| Compound | Space group | Case | Method | Remark | Result |
|---|---|---|---|---|---|
| tetragonal TiNb | No. 139 | (110) surface, 14.7 Å film | DFT (r2SCAN) | - | vacuum work function 3.43 eV |
| RbCrI3 | C2/m | (100) surface, 13.6 Å film | HSE12 | doubtful: the cell's symmetry or starting geometry may have kept it from a lower structure | computed energy band gap 1.90 eV |
| hexagonal Fe6BGe2 | No. 189 | silicon on the germanium site (Si_Ge), 1 in 6 | MACE-MPA-0 (machine-learned potential) | - | ΔE_sub -0.80 eV |
| MoTe2 | - | vanadium on the molybdenum site in a sheet, 1 in 12 | DFT (r2SCAN) | doubtful | ΔE_sub 0.11 eV |
| tetragonal Nb3Si2 | No. 127 | nickel on the niobium site (Ni_Nb) (6-fold site), 1 in 18 | DFT (r2SCAN) | - | ΔE_sub 1.58 eV |
| tetragonal LaY4Ag | No. 123 | - | HISS+SOC | - | N(E) within ~0.2 eV of EF 1.197 states/eV per atom |
| Ir2PtNiAl4 | P4mm | Co substituting for Ir (8-fold site), 1 in 8 | r2SCAN+rVV10 | - | N(E) within ~0.4 eV of EF 0.292 states/eV per atom |
| Sr2Cu3NiAs4 | P-4m2 | - | PBEsol+DMFT | - | largest long-lived d-shell local moment in the paramagnetic state 0.198 μB; largest instantaneous d-electron local moment 0.986 μB |
| rhombohedral Mn5Al8 | - | chromium on the aluminum site (Cr_Al) (next to 9 Al and 3 Mn), 1 in 16 | DFT (r2SCAN) | doubtful: the cells may be in different spin or electronic states, so their differences needn't come from the stated change | ΔE_sub -1.09 eV |
| CrB-type ScSi | - | gold on the scandium site (Au_Sc), 1 in 14 | hybrid DFT (HSE06) | - | ΔE_sub 2.48 eV |
| tetragonal ScNi2Au | No. 123 | neutral gold-on-scandium antisite defect (Au_Sc), 32-atom cell | HISS | - | N(E) within ~0.4 eV of EF 0.108 states/eV per atom |
| rhombohedral Hf4Ti4C5 | No. 160 | silicon on the carbon site (Si_C) (site 3 of 3), 1 in 10 | DFT (PBEsol) | - | N(E) within ~0.4 eV of EF 0.501 states/eV per atom |
| cubic ZrCd3 | No. 221 | neutral cadmium vacancy defect (v_Cd), 32-atom cell, Cd-rich | PET-OMat-S (machine-learned potential) | - | defect formation energy 1.64 eV |
| cubic NbWCrMn | No. 216 | - | DFT (r2SCAN) | - | N(E) within ~0.4 eV of EF 0.433 states/eV per atom |
| orthorhombic Mg8PdAu2 | No. 71 | - | DFT (LDA) | doubtful: it includes the strain energy of another functional's geometry | E_form -0.43 eV/atom |
| cubic V12Ge3As | No. 202 | - | DFT (r2SCAN) | - | computed energy band gap 0.00 eV |
| trigonal PtCu2 | No. 164 | (11-20) surface, 8.0 Å film | EV93 | - | vacuum work function 4.12 eV |
| SrAl2Te4 | - | (100) film, about 12 Å thick (on the ordered crystal's own axes) | hybrid DFT (HSE06) | - | computed energy band gap 2.46 eV |
| tetragonal La2Pd2PAsO2 | No. 99 | - | v2-sregTM | - | N(E) within ~0.4 eV of EF 0.400 states/eV per atom |
| tetragonal RuIr2Cu2Al4 | No. 119 | (100) surface, 8.1 Å film | optB88-vdW | - | N(E) within ~0.2 eV of EF 0.580 states/eV per atom |
| Zn2SSe | Cm | neutral S vacancy (site 2 of 3), 36-atom cell, from the pure elements | hybrid DFT (HSE06) | - | defect formation energy 3.99 eV |
| Sc4In2AlN7 | Imm2 | neutral Al-on-In antisite (site 1 of 2), 28-atom cell, from the pure elements | rMS-RPBEl | doubtful: it includes the strain energy of another functional's geometry | defect formation energy -3.10 eV |
| rhombohedral KSmS2 | No. 166 | (11-20) surface, 6.2 Å film | DFT (PBEsol) | - | magnetic moment per atom 1.25 μB per atom |
| FeGaAl | I4mm | - | r2SCANh | - | computed width of the largest electronic gap close to EF 0.834 eV; computed E_LUMO − E_HOMO 0.834 eV |